[HSE] (0 0 1)-oriented Cl4 Pa1 surface in I41/amd, no. 141, thickness t = 11.2 Å: calculated VBM–CBM gap = 2.11 eV
[HSEsol] Ba1 P1 Zn1, film with its surfaces parallel to the (010) planes, slab thickness of about 12 Å, surface indexed in the ordered cell: calculated VBM–CBM gap = 0.62 eV
[HSEsol] In2BSb3 in I-4m2: calculated VBM–CBM gap = 0.00 eV
[HISS] F3 O1 V1 in P21/c, no. 14, atomically thin sheet, 1 ML: calculated VBM–CBM gap = 6.44 eV
[HSE] Na1 S2 Sc1 in R-3m, no. 166: calculated VBM–CBM gap = 2.74 eV
[HSE] Ag1 Ba2 Si1, film with its surfaces parallel to the (11-20) planes, about 9 Å thick, orientation given in the ordered crystal's axes, with copper in place of the outermost silver (remark: doubtful: the cells may be in different spin or electronic states, so their differences needn't come from the stated change): calculated VBM–CBM gap = 0.28 eV
[HSE] (1 0 0)-oriented Ge1 Si3 surface in Pmmn, no. 59, hydrogen-terminated film, 5.8 Å thick: calculated VBM–CBM gap = 2.14 eV
[r²SCAN] Ge1 Nb1 Sc1, film with its surfaces parallel to the (001) planes, about 7 Å thick, orientation given in the ordered crystal's axes, with arsenic in place of the outermost scandium: calculated VBM–CBM gap = 0.00 eV